[r²SCAN] tetragonal LaO4Pd2 (I41/a) (remark: the magnetic order is undecided): magnetic moment = 0.07 μB/atom
[HSE06] alpha-B3LaO6: magnetic moment = 0.00 μB/atom
[r²SCAN] orthorhombic Ho2Ir2Si (Immm) (remark: 4f moments left out): magnetic moment = 0.00 μB/atom
[HSE06] cubic Li2O (Fm-3m): magnetic moment = 0.00 μB/atom
[r2SCAN+rVV10] orthorhombic AgGaTe2 (Ibam): magnetic moment = 0.00 μB/atom
[r2SCAN+rVV10] hexagonal GeY2 (P-62m): magnetic moment = 0.66 μB/atom
[r2SCAN+rVV10] rhombohedral AlSSi (R-3m): magnetic moment = 0.00 μB/atom
[r²SCAN] ZnV2O4 (Fd-3m) (remark: the magnetic order is undecided): magnetic moment = 0.00 μB/atom
[r²SCAN] Li2CaSiO4 (I-42m): magnetic moment = 0.00 μB/atom
[r²SCAN] orthorhombic Ga3GeSr4 (Pmm2): magnetic moment = 0.00 μB/atom
[r2SCANh] delafossite AgInO2: magnetic moment = 0.00 μB/atom
[r²SCAN] Zr3CN2 (P-3m1): magnetic moment = 0.00 μB/atom